| compound | space group | system | theory | remark | result |
|---|---|---|---|---|---|
| Cu2HgSnS2Se2 | P1 | at 1 GPa | r2SCAN | - | lattice constant a 6.892 Å; lattice constant b 6.937 Å; lattice constant c 7.997 Å; density 6.136 g/cm³; mean distance to the nearest neighbour 2.369 Å; shortest distance from Sn to its first shell of neighbours 2.451 Å |
| In2SiSTe2 | I4mm | - | OFR2 | doubtful | density of states within about 0.2 eV of the Fermi level 0.483 states/eV per atom |